r²SCAN run on a-InGaZnO4 (low density, 5.53 g/cc), Ga atom (bonded to 4 O; 3.01 Å from the defect) at an O vacancy holding one H (charge -1; as H on metal; the missing O was bonded to 4 In; nearest metals In at 1.9 Å, In at 2.0 Å, In at 2.5 Å, In at 2.7 Å and Ga at 3.6 Å) (remark: not checked against measurements; a learned potential made the glass; metals trap two of the electrons, and in HSE06 such forms are almost never as stable as charge +1; includes a lasting rearrangement of the glass; without the cell's charged background, about 0.2 eV higher per unit of positive charge; with the core hole its sign may differ) finished: Ga 1s BE shift (initial state only) vs. mean Ga BE of the defect-free film = -0.08 eV, Ga 1s BE shift (initial state only, same atom, defective minus pristine) = -0.19 eV
HSE06 run on interstitial O2 molecule in amorphous In-Ga-Zn oxide (In:Ga:Zn = 2:1:1) (remark: a learned potential made the glass; not checked against measurements, and a related check on crystals missed) finished: standard deviation over sites beside voids of the effective correlation energy U = 0.43 eV